A C atom (bonded to H, 2 C and Hf) of intact adsorbed HfCp(NMe2)3 on hydroxylated monoclinic HfO2(001), with 7.6 bridging OH per nm² (coverage 0.95 per nm²) was studied in HSE06 ΔSCF on r²SCAN+rVV10 geometries (remark: not checked against measurements; partly dissociated, with a bond stretched by over 18%; at best metastable, as a reacted form is lower), where its C 1s core-level shift with respect to C bound to H, 2 C and Hf in gas-phase CpHf(NMe2)3 equals -1.36 eV.